At the r2SCAN+U, scaled to measurement level, I4 Mg1 Pb1 (P2/m) shows an E_em(Mn²⁺) from r²SCAN+U of 1.83 eV. According to r2SCAN+U, scaled to measurement, Mg1 S4 Zn3 (P-43m) has an E_em(Mn²⁺) from r²SCAN+U of 2.20 eV. According to r2SCAN+U, scaled to measurement, CaCdBe(SO4)F4 (I-4m2) has an E_em(Mn²⁺) from r²SCAN+U of 2.65 eV. At the r2SCAN+U, scaled to measurement level, Ba2MgTeO6 (Fm-3m) shows an E_em(Mn²⁺) from r²SCAN+U of 2.25 eV.